First-principles data

According to DFT-r2SCAN, CuGa12Nb8Ni3 in R-3m (using the Nb8CuNi3Al12 cell parameters) has a mean nearest-neighbor separation of 2.592 angstrom and a d_avg (Ga site to first-shell neighbours) of 2.658 angstrom.

According to DFT-PBEsol, Ag2HgGeSOTe2 in P1 (+1% biaxial strain in the (001) plane, other dimensions held) has a mean nearest-neighbor separation of 2.303 angstrom, a smallest first-neighbour distance of silver of 2.447 angstrom and a distance from silver to the furthest atom in its first coordination sphere of 2.992 angstrom.

According to DFT-PBEsol, Ga5RuU in P4/mmm (+3.6% shear, axes [110] and [001]) (remark: not the ground state) has a mean nearest-neighbor separation of 2.611 angstrom, a smallest first-neighbour distance of uranium of 2.896 angstrom and a distance from uranium to the furthest atom in its first coordination sphere of 3.334 angstrom.

At the DFT-r2SCAN level, NbTe4 in P4/mcc (+1.5% biaxial strain in the (100) plane, other dimensions held) shows a mean nearest-neighbor separation of 2.909 angstrom, a smallest first-neighbour distance of tellurium of 2.905 angstrom and a distance from tellurium to the furthest atom in its first coordination sphere of 3.016 angstrom.